| formula | symmetry | system | functional | shortest P–As separation, defect charge +2 [Å] | distance of the P atom from the lattice site, charge +2 [Å] | shortest P–As separation, defect charge +1 [Å] | distance of the P atom from the lattice site, charge +1 [Å] | shortest P–As separation, defect charge 0 [Å] | distance of the P atom from the lattice site, charge 0 [Å] |
|---|---|---|---|---|---|---|---|---|---|
| ordered AlSb0.125As0.875 | F-43m | P substituting for Al, ordered-alloy host, Wyckoff position 16e, coordinated by 3 As and 1 Sb (mean bond length 2.49 Å) | DD-RSH-CAM | 2.38 | 0.03 | 2.41 | 0.02 | 2.44 | 0.09 |